{"formula": "BiSbSe2Te", "case": "2D form", "xc": "PBEsol", "ionization potential [eV]": 5.59}
{"formula": "WTe2", "case": "sheet, +2% biaxial strain in its plane", "xc": "PBEsol", "ionization potential [eV]": 4.84}
{"formula": "MgBr2", "case": "2D form", "xc": "AM05", "ionization potential [eV]": 7.35}
{"formula": "ZrS2", "case": "sheet, +2% biaxial strain in its plane", "xc": "PBE", "ionization potential [eV]": 6.58}